Computed values

VPt2 on β-Ga2O3(010) by r2SCAN with HSE06 band edges (remark: this method failed its lab check) → Schottky barrier height for electrons 0.38 eV, Schottky barrier height for holes 3.80 eV
a-Hf<sub>0.7</sub>Si<sub>0.3</sub>O<sub>1.45</sub>N<sub>0.36</sub> on top of GaN by r2SCAN with hybrid band edges (remark: a learned potential made the glass; this method failed a lab check: barrier for electrons) → conduction band offset (CBO, the insulator minus the semiconductor) 2.12 eV
TaN(11-20) (P-62m)/BaZrO<sub>3</sub>(100) Schottky contact by r2SCAN+rVV10 with HSE06 band edges (remark: this method failed a lab check: a barrier's change between two metals on one substrate) → Schottky barrier height for electrons 2.09 eV, Schottky barrier height for holes 2.59 eV
CoGa/AlGaN<sub>2</sub>(10-10) interface by r2SCAN with HSE06 band edges (remark: this method failed its lab check) → Schottky barrier height for electrons 1.60 eV, Schottky barrier height for holes 2.58 eV
CaSn3 on 3C-SiC(001) by r2SCAN with HSE06 band edges (remark: this method failed its lab check) → Schottky barrier height for electrons 0.24 eV, Schottky barrier height for holes 1.98 eV
Sr/GaAs(110) interface by r2SCAN with HSE06 band edges (remark: this method failed a lab check: a barrier's change between two contacts on one III–V crystal; this method failed a lab check: a barrier's change between two nitrides or other such compounds on Si or Ge) → Schottky barrier height for electrons 0.44 eV, Schottky barrier height for holes 0.79 eV
TaSi<sub>2</sub>(10-10)/Sb<sub>2</sub>S<sub>3</sub>(100) Schottky contact by r2SCAN+rVV10 with HSE06 band edges (remark: this method failed a lab check: a barrier's change between two metals on one substrate) → Schottky barrier height for electrons 0.89 eV, Schottky barrier height for holes 0.90 eV
Fm-3m Co(100) on I-42m Zr3GeO8(001) by r2SCAN+rVV10 with HSE06 band edges (remark: this method failed a lab check: a barrier's change between two metals on one substrate) → Schottky barrier height for electrons 1.30 eV, Schottky barrier height for holes 4.42 eV
TiAl(101)/YOF(0001) Schottky contact by r2SCAN+rVV10 with HSE06 band edges (remark: this method failed a lab check: a barrier's change between two metals on one substrate) → Schottky barrier height for electrons 2.04 eV, Schottky barrier height for holes 4.62 eV
Y(0001) contact to single-layer GaSe by r2SCAN+rVV10 with HSE06 band edges (remark: the sheet didn't stay whole; this method failed a lab check: a barrier's change between two contacts, against spectra) → Schottky barrier height for electrons 1.946 eV, Schottky barrier height for holes 1.042 eV
PdSi on Si(111), with segregated Li by r2SCAN with HSE06 band edges (remark: this method failed its lab check) → Schottky barrier height for electrons 0.38 eV, Schottky barrier height for holes 0.74 eV
Sc<sub>5</sub>Si<sub>3</sub>/diamond(111) interface by r2SCAN with HSE06 band edges (remark: this method failed its lab check) → Schottky barrier height for electrons 4.15 eV, Schottky barrier height for holes 1.15 eV
Cr3Si on ZnTe(001) by r2SCAN with HSE06 band edges (remark: this method failed a lab check: a barrier's change between two contacts on one III–V crystal; this method failed a lab check: a barrier's change between two nitrides or other such compounds on Si or Ge) → Schottky barrier height for electrons 1.39 eV, Schottky barrier height for holes 0.56 eV
YB<sub>4</sub>(100)/Sc<sub>2</sub>O<sub>2</sub>S(0001) Schottky contact by r2SCAN+rVV10 with HSE06 band edges (remark: this method failed a lab check: a barrier's change between two metals on one substrate) → Schottky barrier height for electrons 0.89 eV, Schottky barrier height for holes 2.35 eV
Bi(01-12) contact to single-layer GaTe by r2SCAN+rVV10 with HSE06 band edges (remark: this method failed a lab check: a barrier's change between two contacts, against spectra) → Schottky barrier height for electrons 0.515 eV, Schottky barrier height for holes 1.608 eV
TaC(100)/HfO<sub>2</sub>(010) (Pbca) Schottky contact by r2SCAN+rVV10 with HSE06 band edges (remark: this method failed a lab check: a barrier's change between two metals on one substrate) → Schottky barrier height for electrons 2.59 eV, Schottky barrier height for holes 3.42 eV
W(110)/CdF<sub>2</sub>(111) interface by r2SCAN+rVV10 with HSE06 band edges → Schottky barrier height for electrons 0.28 eV
amorphous Mg0.8Si0.2O1.2 on Si by r2SCAN with hybrid band edges (remark: a learned potential made the glass; this method failed its lab check) → conduction band offset (CBO, the insulator minus the semiconductor) 1.519 eV, valence band offset (VBO, barrier for holes from the semiconductor into the insulator) 3.977 eV
CoGa on Si(110) by r2SCAN with HSE06 band edges (remark: this method failed its lab check) → Schottky barrier height for electrons 0.63 eV, Schottky barrier height for holes 0.49 eV
Zn(0001) on ScN(001) (rock salt structure) by r2SCAN+rVV10 with HSE06 band edges → Schottky barrier height for electrons -0.27 eV
CaGe<sub>2</sub>/4H-SiC(000-1) interface by r2SCAN with HSE06 band edges (remark: this method failed its lab check) → Schottky barrier height for electrons 2.92 eV, Schottky barrier height for holes 0.22 eV
Sb(0001)/HfSiO<sub>4</sub>(101) interface by r2SCAN+rVV10 with HSE06 band edges → Schottky barrier height for electrons 4.40 eV
Cr<sub>2</sub>AlC(0001)/cubic CdSe(110) Schottky contact by r2SCAN+rVV10 with HSE06 band edges (remark: this method failed a lab check: a barrier's change between two metals on one substrate) → Schottky barrier height for electrons 0.22 eV, Schottky barrier height for holes 1.17 eV
Ni(111)/zinc blende-structured SiC(110) interface by r2SCAN+rVV10 with HSE06 band edges → Schottky barrier height for electrons 0.63 eV [lab value: Ni on SiC: Schottky barrier for electrons = 1.4 eV (300 K, n-type, highest reported value)]
a-Si<sub>0.8</sub>Sr<sub>0.2</sub>O<sub>1.8</sub> on top of 3C-SiC by r2SCAN with hybrid band edges (remark: a learned potential made the glass; this method failed its lab check) → conduction band offset (CBO, the insulator minus the semiconductor) 3.505 eV, valence band offset (VBO, barrier for holes from the semiconductor into the insulator) 2.468 eV
MoGe<sub>2</sub>(001)/hexagonal MoTe<sub>2</sub>(0001) Schottky contact by r2SCAN+rVV10 with HSE06 band edges (remark: this method failed a lab check: a barrier's change between two metals on one substrate) → Schottky barrier height for electrons 0.28 eV, Schottky barrier height for holes 0.93 eV
Ni<sub>2</sub>Si/ZnTe(001) interface by r2SCAN with HSE06 band edges (remark: this method failed a lab check: a barrier's change between two contacts on one III–V crystal; this method failed a lab check: a barrier's change between two nitrides or other such compounds on Si or Ge) → Schottky barrier height for electrons 1.36 eV, Schottky barrier height for holes 0.60 eV
Ag(001)/baddeleyite-structured ZrO<sub>2</sub>(−111) interface by r2SCAN+rVV10 with HSE06 band edges → Schottky barrier height for electrons 1.21 eV
Be/CdS(0001) interface by r2SCAN with HSE06 band edges (remark: this method failed a lab check: a barrier's change between two contacts on one III–V crystal; this method failed a lab check: a barrier's change between two nitrides or other such compounds on Si or Ge) → Schottky barrier height for electrons -0.22 eV, Schottky barrier height for holes 2.39 eV
TaSn<sub>2</sub>/AlN(10-10) interface by r2SCAN with HSE06 band edges (remark: this method failed its lab check) → Schottky barrier height for electrons 2.49 eV, Schottky barrier height for holes 3.12 eV
Ta3B4 on InAlAs2(001) by r2SCAN with HSE06 band edges (remark: this method failed its lab check) → Schottky barrier height for electrons 0.58 eV, Schottky barrier height for holes 0.78 eV
NbZn<sub>3</sub>/6H-SiC(0001) interface by r2SCAN with HSE06 band edges (remark: this method failed its lab check) → Schottky barrier height for electrons 0.89 eV, Schottky barrier height for holes 2.02 eV